[LAK on r²SCAN geometries] am-InGaZnO4, O atom (bonded to 1 In, 1 Ga and 1 Zn; 3.58 Å from the defect) at interstitial H (charge -1; as a hydroxyl; nearest metals Ga at 2.3 Å, In at 2.8 Å, In at 2.9 Å, In at 3.2 Å and In at 3.3 Å) (remark: such values missed their lab check; a learned potential made the glass; it may ionize in a larger cell; metals trap two of the electrons, and in HSE06 such forms are almost never as stable as charge +1): quadrupole coupling C_Q of ¹⁷O = 4.59 MHz